Calculated properties

Formula	System	Method	Remark	Hf 4f7/2 BE shift from the substrate signal [eV]	Hf 4f7/2 core-level shift excluding final-state screening, relative to the same line of the substrate [eV]	Relaxation contribution to the Hf 4f7/2 chemical shift with respect to the substrate peak [eV]
amorphous HfO2 with a surface OH density of 6.7 nm⁻²	surface Hf atom (bonded to 6 O, and to S of the adsorbate; 3.3 Å below the adsorbate-free surface's top heavy atom) beside intact adsorbed BuSH, adsorbate coverage of 0.84 per nm²	r2SCAN ΔSCF on r2SCAN+rVV10 geometries	its lab check passed, but had no case like this; one small patch, and a learned potential made the glass; less sure for a transition metal in a compound	0.20	0.17	0.03